At the r²SCAN molecular dynamics level, the recoil ejection of N from the surface of bare AlN(101̄0) surface (kick 25° from the outward normal at a random open azimuth to the N atom, which has 3 N-Al bonds to the surface and is outermost, 0.93 nm² cell at 0 K, one trajectory after a recoil of 10.47 eV) shows a normal kinetic energy of the N atom at 5.4 fs of 7.20 eV, a normal kinetic energy of the N atom at 10.84 fs of 4.54 eV, a normal kinetic energy of the N atom at 18.17 fs of 2.40 eV, a normal kinetic energy of the N atom at 27.54 fs of 1.59 eV, a normal kinetic energy of the N atom at 38.91 fs of 1.08 eV and a normal kinetic energy of the N atom at 54.6 fs of 0.81 eV.